First-principles data

| compound | case | method | remark | result |
|---|---|---|---|---|
| gas-phase reaction Ir(C5Me5)(chd) → Ir(chd) + C5Me5 | chd: 1,3-cyclohexadiene | PBE0-D3(BJ) | not checked against measurements | bond dissociation enthalpy at 298 K 514.6 kJ/mol; ΔrS(298 K, 1 bar) 241 J/(mol K) |
| 2H-AlN | B incorporated on the Al sublattice complexed with H in an interstitial position, q = -1, point group Cs | r2SCAN | - | boron–hydrogen bond distance in the defect center 1.215 Å; total spin moment m_spin 0 Bohr magnetons |